According to r²SCAN, zircon-type VGdO4 has a magnetic moment per atom of 1.17 μB per atom.
According to HSE06, TaIrCoAl (space group R3m) (-1% biaxial strain in the (110) plane) has a magnetic moment per atom of 0.00 μB per atom.
At the r²SCAN level, FeMn4 (space group I4/m) (at 12 GPa) shows a magnetic moment per atom of 0.00 μB per atom.
According to GGA-PBEsol, Fe2O5 (space group C2/m, #12) (remark: not the ground state) has a magnetic moment per atom of 0.53 μB per atom.